crystal, symmetry, system, method, remark, total magnetic moment per cell [Bohr magnetons], maximum atom-resolved spin moment [Bohr magnetons]
MgCd4Se2Te3, Cm, "neutral Cd vacancy (next to 3 Se and 1 Te), 30-atom cell", r2SCAN+rVV10, "doubtful: the moment doesn't fit the electron count, so bands are partly filled on this k-mesh", 1.396, 0.260
CaCr₂HfO₆, R3, "Sn atom occupying a Cr lattice site (site 1 of 2), on 1 of 8 sublattice sites", PBEsol, -, 4, 2.562